First-principles data

an O vacancy with 2 added H near the a-HfO2/a-SiO2 interface (model 2) (d_int = 0.3 Å (in a-HfO2, from interface #1)) was studied in HSE (remark: one site in one model; a metastable level; the passivant doesn't stay bonded at the defect; includes a wider rearrangement of the stack; an unsure charge correction; its depth differs with its charge; this method missed its lab check), where its +3/+2 trap level above the valence band edge of amorphous HfO2 equals 1.12 eV.
Within HSE, an O vacancy with added 2 F near the interface of amorphous HfO2 on amorphous Al2O3 (0.1 Å into the amorphous Al2O3 from interface 1) (remark: one site in one model; a metastable level; includes a wider rearrangement of the stack; involves a charge at which the stack's own anions bond to each other; its depth differs with its charge; this method missed its lab check) is found to have a +2/+1 trap level above the valence band edge of amorphous HfO2 of 1.58 eV.